DFT results

compound; space group; case; method; remark; result
Sc4Te3SeCl4; Fmm2; -; SG4; doubtful: it includes the strain energy of another functional's geometry; formation energy referenced to the Pmmn phases of ScSeCl and ScTeCl 8.615 meV/atom
Sr2Pt2In; C2/c; (010) surface, 5.9 Å film; r2SCAN; -; specific surface energy 0.97 J m-2